Relaxed structures from a DFT study of a neutral C atom on As's site in clean InAs(111)B-2×2

They can include metastable forms and reference structures, such as a clean host or a free molecule. Learned potentials proposed many of the starting structures, and made any amorphous part.

A slab (As71CH18In60), relaxed in r2SCAN+rVV10 with the first 45 atoms held:
150
Lattice="14.8993 0 0 7.4496 12.9031 0 0 0 32.5" pbc="T T F"
H 13.459 0.086 6
H 0.794 1.204 6
H 8.095 3.011 6
H 6.009 4.388 6
H 8.244 5.505 6
H 15.544 7.312 6
H 13.459 8.689 6
H 15.694 9.806 6
H 8.095 11.613 6
As 0 0 6.51
As 7.45 4.301 6.51
As 14.899 8.602 6.51
H 7.45 0 7.4
H 3.725 2.151 7.4
H 11.175 2.151 7.4
H 14.899 4.301 7.4
H 3.725 6.452 7.4
H 11.175 6.452 7.4
H 7.45 8.602 7.4
H 11.175 10.753 7.4
H 18.624 10.753 7.4
In 0 0 9.15
In 7.45 0 9.15
In 3.725 2.151 9.15
In 11.175 2.151 9.15
In 7.45 4.301 9.15
In 14.899 4.301 9.15
In 3.725 6.452 9.15
In 11.175 6.452 9.15
In 7.45 8.602 9.15
In 14.899 8.602 9.15
In 11.175 10.753 9.15
In 18.624 10.753 9.15
As 2.483 0 10.028
As 9.933 0 10.028
As 6.208 2.151 10.028
As 13.658 2.151 10.028
As 2.483 4.301 10.028
As 9.933 4.301 10.028
As 6.208 6.452 10.028
As 13.658 6.452 10.028
As 9.933 8.602 10.028
As 17.383 8.602 10.028
As 6.208 10.753 10.028
As 13.658 10.753 10.028
In 9.927 0.001 12.63
In 2.477 4.291 12.629
In 9.888 8.598 12.629
In 13.676 2.132 12.66
In 6.226 2.159 12.66
In 9.888 4.337 12.69
In 6.25 6.462 12.659
In 13.687 6.467 12.66
In 17.408 8.599 12.692
In 6.251 10.732 12.659
In 13.687 10.727 12.66
In 9.889 12.862 12.69
As 4.966 4.312 13.468
As 12.415 4.307 13.496
As 12.393 8.601 13.468
As 12.416 12.893 13.496
As 19.865 12.889 13.469
As 8.696 2.149 13.558
As 1.246 2.15 13.56
As 16.158 6.443 13.558
As 8.681 6.491 13.646
As 5.009 8.601 13.591
As 8.682 10.713 13.645
As 16.157 10.759 13.56
In 4.98 4.304 16.073
In 12.395 4.334 16.148
In 12.409 8.593 16.073
In 12.393 12.856 16.148
In 19.878 12.884 16.074
In 1.228 2.105 16.196
In 8.676 2.186 16.194
In 16.195 6.45 16.194
In 16.19 10.743 16.196
In 8.505 6.778 16.313
In 5.354 8.595 16.278
In 8.508 10.416 16.311
As 11.199 2.124 16.98
As 3.75 2.171 16.98
As 7.434 4.397 16.977
As 3.825 6.485 16.969
As 11.104 6.507 16.966
As 14.866 8.6 16.991
As 11.106 10.69 16.967
As 18.72 10.714 16.968
As 7.435 12.807 16.976
As 14.895 4.301 17.082
C 7.446 8.603 17.067
As 14.893 12.901 17.082
In 7.446 8.598 19.303
In 11.227 2.071 19.607
In 3.776 2.215 19.607
In 7.338 4.309 19.593
In 3.803 6.353 19.589
In 11.226 6.548 19.585
In 14.816 8.595 19.616
In 11.23 10.641 19.586
In 18.698 10.834 19.587
In 22.24 12.884 19.593
In 14.899 4.296 19.736
In 14.899 12.897 19.736
As 9.93 4.306 20.091
As 17.397 8.596 20.093
As 9.932 12.888 20.093
As 6.25 6.515 20.548
As 9.86 8.599 20.534
As 6.246 10.687 20.55
As 13.658 2.134 20.635
As 6.208 2.161 20.636
As 2.498 4.299 20.623
As 13.649 6.457 20.636
As 13.652 10.74 20.636
As 17.399 12.896 20.623
In 2.491 0.006 22.635
In 9.94 4.291 22.633
In 17.376 8.601 22.635
In 6.116 6.284 23.222
In 10.124 8.597 23.211
In 21.017 10.911 23.225
In 13.557 1.948 23.31
In 6.107 2.345 23.31
In 2.709 4.306 23.3
In 13.541 6.636 23.31
In 13.54 10.559 23.311
In 17.609 12.89 23.301
As 4.836 0.004 23.839
As 1.317 2.035 23.837
As 8.767 2.259 23.834
As 12.285 4.289 23.837
As 8.761 6.331 23.804
As 16.204 6.567 23.834
As 19.732 8.598 23.807
As 16.204 10.63 23.837
As 8.762 10.866 23.803
As 4.99 4.342 24.568
As 12.364 8.598 24.568
As 19.89 12.857 24.569
As 1.758 1.226 26.104
As 9.209 3.064 26.102
As 11.366 4.309 26.104
As 9.21 5.556 26.081
As 16.682 7.354 26.102
As 18.84 8.599 26.085
As 16.683 9.844 26.106
As 9.207 11.637 26.082
As 11.364 12.884 26.106
